Computed values

Q: What does PBE0-D3(BJ)//ωB97X-D3(BJ) give for the gas-phase dissociative electron attachment e⁻ + CrO2Et2 → CrO2Et + C2H5⁻ (remark: not checked against measurements; the double hybrid and the other functionals disagree)?
A: The minimum energy thermochemically required for the reaction at 0 K is 2.15 eV.

Q: What does r²SCAN on HSE06 geometries give for Al_{Si}–O_{C} in 4H-SiC (P63mc) (4H polytype, charge 0, spin 1/2, on the hexagonal site of C and the quasi-cubic site of Si, about C1 symmetry, nucleus: C with 4 Si at 1.87 to 1.89 Å, 4.6 Å from the atom with the most spin) (remark: in a test radical the isotropic part was over 25% off the all-electron value)?
A: The ¹³C Fermi contact term a is 21.0 MHz and the axial component b of the carbon-13 hyperfine tensor (A∥ = a + 2b) is 1.61 MHz.